Simulation summary

* AlN (aluminum nitride), Hf on the Al site next to Si on the Al site, charge +1, spin 1/2, about C1 symmetry, nucleus: Al with 4 N at 1.87 to 1.95 Å, 3.26 Å from the atom with the most spin: r2SCAN on HSE06 geometries (remark: sensitive to the k-mesh; rough, as it's sensitive to the k-mesh; the isotropic part lacks core polarization) isotropic ²⁷Al hyperfine coupling a 13.9 MHz, axial ²⁷Al hyperfine coupling b (A∥ = a + 2b) 1.17 MHz
* alpha-alumina, C on the Al site next to Ca on the Al site, charge -3, spin 1/2, about C1 symmetry, nucleus: Al with 6 O at 1.81 to 2.04 Å, 2.78 Å from the atom with the most spin: r2SCAN on HSE06 geometries (remark: the isotropic part lacks core polarization) isotropic ²⁷Al hyperfine coupling a 42.2 MHz, axial ²⁷Al hyperfine coupling b (A∥ = a + 2b) 2.95 MHz